Calculated properties

When defect chalcopyrite zinc gallium telluride is calculated with r²SCAN, the formation energy is -0.5 eV per atom.
When RbAg7Mg16Al8Te32 (I-42m, #121) is calculated with HSEsol, the formation energy is -0.7 eV per atom.